formula; space group; case; method; remark; result
Al₃AsSb₂; No. 25; -; GGA-PBEsol; -; bulk modulus B_0 59 GPa
Ba2IrO4; I4/mmm; -1.5% uniaxial strain along [110], other dimensions held; MACE-MPA-0 (machine-learned potential); without LO-TO splitting; ω_max(Γ) 517 cm-1
CsZnAs; No. 12; P = 1 GPa; r2SCAN0; -; calculated E_g (direct) 2.725 eV
TaNb₂Al₉; No. 69; -; r²SCAN; doubtful; "electron-phonon coupling constant λ 0.099; mean free path of electrons at room temperature 40.10 nm"
Be₃ZnSe₄; No. 215; +0.5% biaxial strain parallel to (110); r2SCAN+D4; -; "strain energy per atom 0.474 meV atom⁻¹; avg. in-plane stress (+ = tension) 0.809 GPa"
HfMo₂VC₄; No. 123; -; PET-MAD-S 1.6 (machine-learned potential); -; bulk modulus B_0 284 GPa
Cs₂TaSBr₅; No. 107; -; PET-OMat-S+D3(BJ) (machine-learned potential); without LO-TO splitting; ω_max(Γ) 464 cm-1
ordered Ga₀.₂Al₀.₈P; No. 119; with the lattice vectors of GaAl₄As₅; r²SCAN; -; ε(0) 10.8